V_In–2H complex near the a-Al2O3/bixbyite In2O3(001) interface, 3.7 Å inside the bixbyite In2O3 layer, measured from interface 1 by HISS (remark: one site in one model; shallow levels aren't counted) => energetically favored charge state for a Fermi energy at the top of the bixbyite In2O3 valence band 2 e, charge state of lowest formation energy with EF at the CBM of In2O3 in the bixbyite structure -1 e